formula & symmetry & system & theory & remark & E_int of the pair (< 0 for attraction) [eV] \\
\hline
MgCd7Se4Te4 & P3m1 & long dopant–dopant distance & DFT (r2SCAN) & doubtful: the cells may differ in a second way, such as a distortion that only some of them made, so their differences needn't come from the stated change & -0.222 \\
H4Mn2P2SO9 & P1 & close dopant pair & DFT (r2SCAN) & not the ground state; doubtful: it includes the strain energy of another functional's geometry & 0.127 \\
ScTi7In2C4P2 & Aem2 & far pair & DFT (PBEsol) & doubtful: the cell, or its vacuum, may be too small for this result & -0.028 \\
Au8CdCu5Zn2 & Cm & close dopant pair & r2SCAN+SOC & doubtful: it includes the strain energy of another functional's geometry & -0.208 \\
Nb8FeS9 & R3m & close dopant pair & DFT (r2SCAN) & doubtful: the cells may be in different spin or electronic states, so their differences needn't come from the stated change & -0.765 \\
Si35C33O2 & P1 & middle pair & DFT (r2SCAN) & doubtful: the cells may differ in a second way, such as a distortion that only some of them made, so their differences needn't come from the stated change & 0.099 \\
Ba4Mg2AsO5 & P1 & middle pair & PET-OMat-S (machine-learned potential) & - & -1.918 \\
Zr8Zn7Cu & Cmmm & middle pair & HISS & doubtful: it includes the strain energy of another functional's geometry & 0.071 \\
Mg5SbZn3S9 & P1 & close dopant pair & DFT (PBEsol) & - & -1.280 \\
Zn11CdS2Se10 & P1 & middle pair & hybrid DFT (HSE06) & doubtful: the reference from which the result counts may be unsound & -0.098 \\
CrFe8Ga3 & P-1 & middle pair & PET-OMat-S (machine-learned potential) & - & -0.165 \\
Mn6Al11Tl & C2/m & close dopant pair & DFT-LDA & not the ground state; doubtful: it includes the strain energy of another functional's geometry & -0.032 \\